crystal  system  functional  remark  result
SiO$_2$(0001) (α-quartz, 9.7 geminal SiOH/nm²)  etch step (*O)SiF3 + PF3(g) → *OPF2 + SiF4(g) (PF3 breaking the last Si-O back bond; once the site has reacted with 1 HF), 1.44 nm² cell  transition-state theory on rev-vdW-DF2//r2SCAN+rVV10  r2SCAN+rVV10 missed its lab check on barriers; this method's largest rise lies between other states  base-10 logarithm of the reaction rate in s⁻¹ per unoccupied site, starting from the gaseous reactant at 1 Torr and 25 °C -36.6; base-10 logarithm of the reaction rate in s⁻¹ per unoccupied site, starting from the gaseous reactant at 1 Torr and 250 °C -21.2; base-10 logarithm of the reaction rate in s⁻¹ per unoccupied site, starting from the gaseous reactant at 1 Torr and 600 °C -12.8; log10 of the forward rate constant (s⁻¹) at 25 °C, starting from the adsorbed reactant -27.8; log10 of the forward rate constant (s⁻¹) at 250 °C, starting from the adsorbed reactant -11.7
(111) surface of germanium with one F atop every top-layer Ge atom  etch step Cl2(g) → Cl (on its neighbour Ge) + Cl (on the site's own Ge), with the surface's Ge-Ge (the named bond) parted (the first reaction of Cl2 near the Ge-Ge back bond of (*Ge)2GeF2; once the site has reacted with 1 F2), 1.25 nm² cell  transition-state theory on rev-vdW-DF2//r2SCAN+rVV10  r2SCAN+rVV10 missed its lab check on barriers; an adsorbed atom starts beneath the surface; another bond may react more easily  log10 of the rate per vacant site in s⁻¹ for barrier crossing from the gas phase, 1 Torr and 25 °C -3.8; log10 of the rate per vacant site in s⁻¹ for barrier crossing from the gas phase, 1 Torr and 250 °C -1.1; log10 of the rate per vacant site in s⁻¹ for barrier crossing from the gas phase, 1 Torr and 600 °C 0.4; base-10 logarithm of the forward rate constant in s⁻¹ at 25 °C, with the adsorbed state as the initial state 3.8; base-10 logarithm of the forward rate constant in s⁻¹ at 250 °C, with the adsorbed state as the initial state 7.4
InP (111)A (clean, 2x2 reconstruction)  reaction AsH3(g) → AsH2* + H* (dissociative adsorption; AsH2 goes to the In atom and H to the P atom) at two bonded surface atoms (bare In and bare P), 1.80 nm² cell  transition-state theory on rev-vdW-DF2//r2SCAN+rVV10  r2SCAN+rVV10 missed its lab check on barriers  log₁₀ of the rate of crossing the barrier from the gas, per free site, in s⁻¹, at p = 1 Torr and T = 400 °C -1.5; log₁₀ of the rate of crossing the barrier from the gas, per free site, in s⁻¹, at p = 1 Torr and T = 550 °C -0.7; log₁₀ of the rate of crossing the barrier from the gas, per free site, in s⁻¹, at p = 1 Torr and T = 700 °C -0.1; base-10 logarithm of the rate constant (s⁻¹) at 400 °C, with the adsorbed state as the initial state 6.4; base-10 logarithm of the rate constant (s⁻¹) at 550 °C, with the adsorbed state as the initial state 7.5; base-10 logarithm of the rate constant (s⁻¹) at 700 °C, with the adsorbed state as the initial state 8.2
amorphous HfOF2  ligand transfer F* + HCl → Cl* + HF, which hands Cl to a top Hf atom (originally bonded to 6 F), 1.39 nm² cell  transition-state theory on HSE06-D3(BJ)//r2SCAN+rVV10  r2SCAN+rVV10 missed its lab check on barriers; one site of one small amorphous model; the barrier may be largely the molecule's release from another site; the products lie above the transition state  log10 of the rate per vacant site in s⁻¹ for barrier crossing from the gas phase, 1 Torr and 150 °C 0.6; log10 of the rate per vacant site in s⁻¹ for barrier crossing from the gas phase, 1 Torr and 250 °C 0.9; log10 of the rate per vacant site in s⁻¹ for barrier crossing from the gas phase, 1 Torr and 350 °C 1.2; base-10 logarithm of the forward rate constant in s⁻¹ at 150 °C, with the adsorbed state as the initial state 5.0; base-10 logarithm of the forward rate constant in s⁻¹ at 250 °C, with the adsorbed state as the initial state 6.5; base-10 logarithm of the forward rate constant in s⁻¹ at 350 °C, with the adsorbed state as the initial state 7.5
Si(111):Br (1 Br per top Si)  etch step (*Si)3SiBr + NH3(g) → (*Si)3Si(NH2) + HBr(g) (NH3 replacing Br), 1.15 nm² cell  transition-state theory on rev-vdW-DF2//r2SCAN+rVV10  r2SCAN+rVV10 missed its lab check on barriers  base-10 logarithm of the reaction rate in s⁻¹ per unoccupied site, starting from the gaseous reactant at 1 Torr and 25 °C -21.7; base-10 logarithm of the reaction rate in s⁻¹ per unoccupied site, starting from the gaseous reactant at 1 Torr and 250 °C -11.9; base-10 logarithm of the reaction rate in s⁻¹ per unoccupied site, starting from the gaseous reactant at 1 Torr and 600 °C -6.6; log10 of the forward rate constant (s⁻¹) at 25 °C, starting from the adsorbed reactant -15.3
hydroxylated bixbyite In$_2$O$_3$(111) (3.4 bridging OH nm⁻²)  reaction OH* + MeOH → OMe* + H2O (surface group's replacement), 1.78 nm² cell  transition-state theory on rev-vdW-DF2//r2SCAN+rVV10  not checked against measurements; the barrier may be largely the molecule's release from another site; the products lie above the transition state  log₁₀ of the rate of crossing the barrier from the gas, per free site, in s⁻¹, at p = 1 Torr and T = 400 °C 4.6; base-10 logarithm of the rate constant (s⁻¹) at 100 °C, with the adsorbed state as the initial state 6.0; base-10 logarithm of the rate constant (s⁻¹) at 200 °C, with the adsorbed state as the initial state 7.4; base-10 logarithm of the rate constant (s⁻¹) at 300 °C, with the adsorbed state as the initial state 8.3; base-10 logarithm of the rate constant (s⁻¹) at 400 °C, with the adsorbed state as the initial state 9.0
hydroxylated anatase TiO$_2$(001) surface with a terminal OH density of 4.7 nm⁻²  reaction OH* + EtOH → OEt* + H2O (surface group's replacement), 1.28 nm² cell  transition-state theory on rev-vdW-DF2//r2SCAN+rVV10  not checked against measurements; the products lie above the transition state  log₁₀ of the rate of crossing the barrier from the gas, per free site, in s⁻¹, at p = 1 Torr and T = 100 °C 4.6; log₁₀ of the rate of crossing the barrier from the gas, per free site, in s⁻¹, at p = 1 Torr and T = 200 °C 3.8; log₁₀ of the rate of crossing the barrier from the gas, per free site, in s⁻¹, at p = 1 Torr and T = 300 °C 3.3; log₁₀ of the rate of crossing the barrier from the gas, per free site, in s⁻¹, at p = 1 Torr and T = 400 °C 2.9; base-10 logarithm of the rate constant (s⁻¹) at 100 °C, with the adsorbed state as the initial state 6.8; base-10 logarithm of the rate constant (s⁻¹) at 200 °C, with the adsorbed state as the initial state 8.0
a-Si$_2$N$_2$O slab carrying 1.7 NH$_2$, 3.4 OH and 3.4 NH per nm² of surface  etch step (*NH)(*O)SiF2 + HF(g) → (*NH)SiF3 + *OH (HF breaking the Si-O back bond; once the site has reacted with 1 HF), at the Si that starts bonded to F at 1.58, F at 1.60, O at 1.62 and N at 1.68 Å, whose 1.62 Å bond breaks, 1.18 nm² cell  transition-state theory on rev-vdW-DF2//r2SCAN+rVV10  r2SCAN+rVV10 missed its lab check on barriers; a higher saddle may lie on the way; its edge-sharing tetrahedra may be unusually reactive; one patch of a glass that a learned potential made; one site of one small amorphous model; the surface is metastable, as it has a lower form  base-10 logarithm of the reaction rate in s⁻¹ per unoccupied site, starting from the gaseous reactant at 1 Torr and 250 °C -6.0; base-10 logarithm of the reaction rate in s⁻¹ per unoccupied site, starting from the gaseous reactant at 1 Torr and 600 °C -2.8; log10 of the forward rate constant (s⁻¹) at 25 °C, starting from the adsorbed reactant -18.0; log10 of the forward rate constant (s⁻¹) at 250 °C, starting from the adsorbed reactant -5.0; log10 of the forward rate constant (s⁻¹) at 600 °C, starting from the adsorbed reactant 1.9
otherwise clean GaAs(111)A-2×2  reaction H2(g) + Cl* → H* + HCl(g) (exchange with a surface group; the molecule's H atom bonds to the surface group's Cl atom, and the rest of the molecule stays on the surface) at a surface Ga atom, a neighbouring As bears H, 1.66 nm² cell  transition-state theory on RPBE//r2SCAN+rVV10  not checked against measurements; this method's largest rise lies between other states  log₁₀ of the rate of crossing the barrier from the gas, per free site, in s⁻¹, at p = 1 Torr and T = 400 °C -1.4; log₁₀ of the rate of crossing the barrier from the gas, per free site, in s⁻¹, at p = 1 Torr and T = 550 °C -0.1; log₁₀ of the rate of crossing the barrier from the gas, per free site, in s⁻¹, at p = 1 Torr and T = 700 °C 0.8
bare a-Al$_2$O$_3$  etch step CH3F(g) → CH3 (on 1 O) + F (on 1 Al), with the surface's O-Al and O-Al formed, and O-Al parted (CH3F breaking its C-F bond), 1.11 nm² cell  transition-state theory on HSE06-D3(BJ)//r2SCAN+rVV10  not checked against measurements; one patch of a glass that a learned potential made  base-10 logarithm of the reaction rate in s⁻¹ per unoccupied site, starting from the gaseous reactant at 1 Torr and 250 °C -3.9; base-10 logarithm of the reaction rate in s⁻¹ per unoccupied site, starting from the gaseous reactant at 1 Torr and 600 °C -1.3; log10 of the forward rate constant (s⁻¹) at 25 °C, starting from the adsorbed reactant -10.7; log10 of the forward rate constant (s⁻¹) at 250 °C, starting from the adsorbed reactant -0.8; log10 of the forward rate constant (s⁻¹) at 600 °C, starting from the adsorbed reactant 4.5
otherwise H-covered Ge(001)-2×1  reaction SiHCl3(g) → SiHCl2* + Cl* (dissociative adsorption; SiHCl2 goes to the Ge atom and Cl to the Sn atom) at the two atoms of one dimer (bare Ge and bare Sn), 2.56 nm² cell  transition-state theory on HSE06-D3(BJ)//r2SCAN+rVV10  r2SCAN+rVV10 missed its lab check on barriers  log₁₀ of the rate of crossing the barrier from the gas, per free site, in s⁻¹, at p = 1 Torr and T = 300 °C 0.1; log₁₀ of the rate of crossing the barrier from the gas, per free site, in s⁻¹, at p = 1 Torr and T = 400 °C 0.2; log₁₀ of the rate of crossing the barrier from the gas, per free site, in s⁻¹, at p = 1 Torr and T = 500 °C 0.4; base-10 logarithm of the rate constant (s⁻¹) at 300 °C, with the adsorbed state as the initial state 6.1; base-10 logarithm of the rate constant (s⁻¹) at 400 °C, with the adsorbed state as the initial state 6.9; base-10 logarithm of the rate constant (s⁻¹) at 500 °C, with the adsorbed state as the initial state 7.5
β-Si3N4(0001) with 6.0 NH2 and 6.0 NH per nm²  reaction N-SiBr3* + NH3 → N-SiBr2(NH2)* + HBr (co-reactant's ligand exchange; following N-H* + SiBr4 → N-SiBr3* + HBr; the grafted Si is bonded to one NH of the surface), 1.50 nm² cell  transition-state theory on HSE06-D3(BJ)//r2SCAN+rVV10 with a ωB97M-V cluster correction  r2SCAN+rVV10 missed its lab check on barriers; the products lie above the transition state  base-10 logarithm of the forward reaction rate (s⁻¹ per vacant site) for the gaseous reactant at 1 Torr and 100 °C -0.9; base-10 logarithm of the forward reaction rate (s⁻¹ per vacant site) for the gaseous reactant at 1 Torr and 200 °C -0.2; base-10 logarithm of the forward reaction rate (s⁻¹ per vacant site) for the gaseous reactant at 1 Torr and 300 °C 0.3; base-10 logarithm of the forward reaction rate (s⁻¹ per vacant site) for the gaseous reactant at 1 Torr and 400 °C 0.6; log_10 k(100 °C) for barrier crossing by the adsorbed reactant (k in s⁻¹) 7.5; log_10 k(200 °C) for barrier crossing by the adsorbed reactant (k in s⁻¹) 8.9
Si$_{0.5}$Ge$_{0.5}$(100), each dimer Si-OH/Ge-H, with the orientation alternating between the two sides of the row  reaction O-H* + ZnEt2 → O-ZnEt* + C2H6 (first ligand exchange), 1.22 nm² cell  transition-state theory on rev-vdW-DF2//r2SCAN+rVV10  r2SCAN+rVV10 missed its lab check on barriers; one random arrangement of the alloy  log₁₀ of the rate of crossing the barrier from the gas, per free site, in s⁻¹, at p = 1 Torr and T = 100 °C -1.5; log₁₀ of the rate of crossing the barrier from the gas, per free site, in s⁻¹, at p = 1 Torr and T = 200 °C -1.2; log₁₀ of the rate of crossing the barrier from the gas, per free site, in s⁻¹, at p = 1 Torr and T = 300 °C -1.0; log₁₀ of the rate of crossing the barrier from the gas, per free site, in s⁻¹, at p = 1 Torr and T = 400 °C -0.8; base-10 logarithm of the rate constant (s⁻¹) at 100 °C, with the adsorbed state as the initial state 3.6; base-10 logarithm of the rate constant (s⁻¹) at 200 °C, with the adsorbed state as the initial state 5.6
H-passivated diamond(110)  reaction CH3(g) + H* → CH4(g) (abstraction by a radical) at a surface C atom, 1.07 nm² cell  transition-state theory on ωB97M-V//r2SCAN+rVV10 with a CCSD(T) cluster correction  r2SCAN+rVV10 missed its lab check on barriers  log₁₀ of the rate of crossing the barrier from the gas, per free site, in s⁻¹, at p = 1 Torr and T = 700 °C 1.7; log₁₀ of the rate of crossing the barrier from the gas, per free site, in s⁻¹, at p = 1 Torr and T = 900 °C 2.2; log₁₀ of the rate of crossing the barrier from the gas, per free site, in s⁻¹, at p = 1 Torr and T = 1100 °C 2.5
GaN (11$\bar{2}$0) surface, otherwise clean  reaction H2(g) + C2H5* → H* + C2H6(g) (exchange with a surface group; the molecule's H atom bonds to the surface group's C atom, and the rest of the molecule stays on the surface) at a surface Ga atom, a neighbouring N bears H, 1.14 nm² cell  transition-state theory on ωB97M-V//r2SCAN+rVV10  not checked against measurements  log₁₀ of the rate of crossing the barrier from the gas, per free site, in s⁻¹, at p = 1 Torr and T = 700 °C -3.1; log₁₀ of the rate of crossing the barrier from the gas, per free site, in s⁻¹, at p = 1 Torr and T = 900 °C -2.0; log₁₀ of the rate of crossing the barrier from the gas, per free site, in s⁻¹, at p = 1 Torr and T = 1100 °C -1.2